DFT results

RuZrSr2O6 (I4/m, tetragonal), -1.6% (100) biaxial strain | PBE | average volume per atom: 13.0 Å3/atom
GaAs, (001)-plane biaxial strain: +2%, cell clamped out of plane | SevenNet-0 (machine-learned potential) | energy difference ΔE with respect to the unstrained lattice: 7.351 meV/atom | half-trace of the in-plane stress tensor (compression negative): 2.364 GPa